Calculated properties

- ordered AlSe$_{0.5}$S$_{0.5}$, atomically thin sheet: PBEsol (remark: doubtful) ionization energy 6.09 eV
- AuNaSe (P6$_3$/mmc), (11$\bar{2}$0) facet, t$_{film}$ = 4.4 Å: r2SCAN+D3(BJ) ionization energy 3.99 eV